Q: What does PBE give for Pt10TlInAsP in Pmm2 (remark: doubtful: it includes the strain energy of another functional's geometry)?
A: The energy of mixing from Pt10Tl2AsP and Pt10In2AsP in the Pmmm structure is -0.030 meV/atom.